Simulation summary

Task: estimate the r2SCAN result for CoPd3Ge4 in Pm.
Answer: maximum ρλ over the transport axes 35.0 ×10⁻¹⁶ Ω m²

Q: What does r2SCAN give for Mo₄Ru in C2/m?
A: The shortest Mo–Ru distance is 2.69 Å and the nearest-neighbour Mo–Mo distance is 2.71 Å.

Task: estimate the r2SCAN result for IrRhSr₂ in Amm2.
Answer: Drude plasma frequency 3.24 eV, RMS Fermi velocity 4.83 ×10⁵ m/s, product of resistivity and mean free path 23.1 ×10⁻¹⁶ Ω m², min. plasma freq. 2.62 eV, largest principal value of ωp 3.99 eV and resistivity × MFP along the best axis 15.2 ×10⁻¹⁶ Ω m²

Task: estimate the r2SCAN result for GePd₅Sc₆ in Immm.
Answer: mean atomic volume 18.0 Å^3/atom

Q: What does r2SCAN give for BaInSn in Imm2?
A: The principal EFG component Vzz at the In site is 3.46 ×10²¹ V/m², the η of the EFG at In is 0.10, the absolute value of the nuclear quadrupole coupling constant of indium is 64.7 MHz, the highest NQR transition frequency for In is 10.8 MHz, the principal EFG component Vzz at the Sn site is -16.1 ×10²¹ V/m² and the η of the EFG at Sn is 0.20.

Q: What does r2SCAN give for AuGe₂La₂Zn in Pmm2?
A: The magnetization M is 0.05 μB per atom.

Task: estimate the r2SCAN result for O₅Se₂Zn in C2/c.
Answer: hydrostatic pressure coefficient of the energy gap 51.7 meV/GPa, calculated derivative of the band gap with respect to ln V -2.36 eV, calculated direct-gap volume deformation potential aV -1.02 eV and inverse volume compressibility 45.6 GPa

Q: What does r2SCAN+rVV10 give for S₄TaZr in P2/m?
A: The colour parameter L* is 67, the CIELAB a* is -5, the CIELAB b* is 2 and the chroma (C*ab) is 6.

Task: estimate the r2SCAN result for Ba3Si2 in P43212.
Answer: Pugh's ratio B/G 1.89, longitudinal wave velocity 3.47 km/s, shear sound velocity 1.93 km/s, average sound speed v_avg 2.15 km/s, θD 198 K and κ_min 0.39 W/(m·K)

Q: What does r2SCAN give for GeSc₆Se₅ in C2/m?
A: The orbital-resolved DOS at EF for Sc 3d (eV⁻¹ per Sc atom) is 0.89, the orbital-resolved DOS at EF for Ge 4s (eV⁻¹ per Ge atom) is 0.003, the orbital-resolved DOS at EF for Ge 4p (eV⁻¹ per Ge atom) is 0.066 and the orbital-resolved DOS at EF for Se 4p (eV⁻¹ per Se atom) is 0.060.

Q: What does r2SCAN give for Mo₅TaW₆ in Immm?
A: The shear modulus is 141 GPa, the elastic modulus is 363 GPa, the Poisson coefficient is 0.29, the D_calc is 15.3 g/cm³, the inverse volume compressibility is 291 GPa and the universal anisotropic index is 0.10.

Task: estimate the r2SCAN+rVV10 result for GeSi2As3 in C2/m.
Answer: in-plane electron effective mass 0.30 m₀, electron effective mass mn* (density of states) 0.91 m₀, Nc at room temperature 2.2e+19 cm⁻³, energy separation to the next conduction band 0.59 eV, hole effective mass 0.54 m₀ and in-plane hole effective mass 0.76 m₀

Q: What does r2SCAN give for AlMn₂W in Fm3̄m?
A: The magnetization M is 1.29 μB per atom.

Q: What does r2SCAN+rVV10 give for the 119Sn Mössbauer spectrum of KNa4SnSb3 in P21/c?
A: The chemical isomer shift of tin relative to SnO₂ or CaSnO₃ is 1.88 mm/s, the QS(Sn) is 0.50 mm/s, the principal EFG component Vzz at the Sn site is -5.43 ×10²¹ V/m² and the η of the EFG at Sn is 0.87.

Q: What does r2SCAN give for La2Cu5Si3 in Ibam?
A: The E_f is -0.47 eV/atom.

Q: What does r2SCAN+rVV10 give for C₈H₇CuIN₃ in P1̄?
A: The mean Cu Bader volume is 14.9 Å3, the mean C Bader volume is 9.7 Å3, the mean N Bader volume is 13.3 Å3, the mean H Bader volume is 6.0 Å3 and the mean I Bader volume is 47.8 Å3.

Task: estimate the r2SCAN result for Ba5Pt2In in Immm.
Answer: 5p-projected electron count per In site in the occupied bands 2.9 and EF-referenced center of mass of the occupied In 5p partial DOS -0.72 eV

Q: What does r2SCAN+rVV10 give for PuSbTe₄Tl₂ in P2/m?
A: The electron effective mass mn* (density of states) is 2.7 m₀, the Nc at room temperature is 1.1e+20 cm⁻³, the gap to the next-higher conduction band in the same spin channel is 0.07 eV, the energy distance to the bottom of the conduction band of opposite spin is 0.12 eV, the hole effective mass is 0.34 m₀ and the density of states effective mass of holes is 0.21 m₀.

Task: estimate the r2SCAN result for CCsKN₂ in Cm.
Answer: 5p-projected electron count per Cs site in the occupied bands 5.9, occupied Cs 5p band centre relative to the VBM -8.17 eV, 3p-projected electron count per K site in the occupied bands 6.0, occupied K 3p band centre relative to the VBM -13.92 eV, 2p-projected electron count per C site in the occupied bands 2.0 and occupied C 2p band centre relative to the VBM -4.26 eV

Q: What does r2SCAN give for Ni₂PdSi in Cmcm?
A: The elastic constant C44 is 51.5 GPa, the elastic constant C55 is 101 GPa and the elastic constant C66 is 90.9 GPa.

Q: What does r2SCAN give for Ag7Al in P4/mmm?
A: The ε″ (interband, 3 eV) is 3.6 and the ε″ (interband, 5 eV) is 3.7.

Q: What does r2SCAN give for AlCd₂F₈K in P2/m?
A: The r2SCAN gap without SOC is 4.26 eV.

Task: estimate the r2SCAN+U result for Dy₅Mo₂O₁₂ in C2.
Answer: elastic constant C46 15.8 GPa

Q: What does r2SCAN + spin-orbit coupling give for KNaAs2O6 in C2/c?
A: The spin-splitting energy ΔE (VB) is 0.00 meV, the valence-band spin-splitting strength αv is 0.00 eV Å, the spin-orbit-induced spin splitting in the conduction band is 0.00 meV and the conduction-band spin-splitting coefficient α is 0.00 eV Å.